Al2YTiO6 (R32) by DFT-PBE (remark: doubtful: it includes the strain energy of another functional's geometry) → ΔHf -2.94 eV atom⁻¹
Ti2Hf2CN3 (R3m) by DFT-PBE → ΔHf -1.53 eV atom⁻¹
rutile-type tungsten(IV) oxide by DFT-PBEsol → ΔHf -1.95 eV atom⁻¹; vs experimental value: WO2 (P21/c): formation enthalpy = -570 kJ/mol (298 K)
SnHg2NiLi4 (R3m) by WC (remark: doubtful: it includes the strain energy of another functional's geometry) → ΔHf -0.36 eV atom⁻¹
ZrHf2GeO8 (Pmm2) by DFT-PBE → ΔHf -2.89 eV atom⁻¹
BAs (Fm-3m) by DFT-r2SCAN → ΔHf 0.92 eV atom⁻¹
BaMgVO4 (I4mm) by DFT (LDA) → ΔHf -2.73 eV atom⁻¹
Zr3HfSe8 (P-4m2) by DFT-PBEsol → ΔHf -1.08 eV atom⁻¹
TaTi (R-3m) by DFT-PBE (remark: doubtful: it includes the strain energy of another functional's geometry) → ΔHf 0.15 eV atom⁻¹
zinc indium selenide (ZnIn2Se4) (Ama2) by DFT-PBE (remark: doubtful: it includes the strain energy of another functional's geometry) → ΔHf -0.58 eV atom⁻¹
Nb2Ru2ZrN5 (Imm2) by DFT-PBE → ΔHf -0.49 eV atom⁻¹
CdSSe4 (Pmn21) by rev-vdW-DF2 → ΔHf 0.03 eV atom⁻¹